First-principles data

Q: What does SCAN+rVV10 give for a neutral Ti-on-Rh antisite in TiRhP [P31m] (27-atom cell, from the pure elements) (remark: doubtful: it includes the strain energy of another functional's geometry)?
A: The defect formation enthalpy ΔHf is 0.24 eV.

Task: estimate the DFT (PBEsol) result for P substituting for O (2-fold site) in Al5N3O3 [Pmm2] (1 in 12).
Answer: substitution energy 5.87 eV